Within r2SCAN on r2SCAN+rVV10 geometries, a Mo atom (in MoO2; bonded to 2 O, and to 2 Ge of the surface) of the adsorbed product of the step MoO2Cl* → MoO2* + Cl* (earlier: MoO2Cl2 dissociates at its bond to Cl) on clean Ge(100)-p(2×2) surface with asymmetric dimers (adsorbate coverage of 0.78 per nm²) (remark: the product may have lower forms) is found to have a Bader atomic charge q(Mo) in the electronic ground state of 1.50 e.
Within rev-vdW-DF2, the reaction Al(EtCp)(CH3)* → Al(EtCp)* + CH3* on Al-terminated NiAl(100) (remark: this method puts whole depositions too far uphill; an adsorbate's ring lies on the surface, and has nearly left its metal) is found to have a surface reaction energy ΔE, each adsorbate in its own cell of -0.36 eV.
Within DD-RSH-CAM, Bi_Zn in sphalerite (ZnS) (remark: this charge state isn't settled) is found to have a shortest Bi–S bond length, q = +2 of 2.56 Å and a distance of the Bi atom from the lattice site, charge +2 of 0.05 Å.
the transition state of the gas-phase protolysis Pt(CH3)2(cod) + CH3CH(CH3)OH → Pt(CH3CH(CH3)O)(CH3)(cod) + CH4 (singlet path; cod: 1,5-cyclooctadiene) was studied in ωB97X-D3(BJ), where its imaginary frequency magnitude equals 1382 cm-1 and its q_Hirshfeld (first reactant fragment) equals 0.18 e.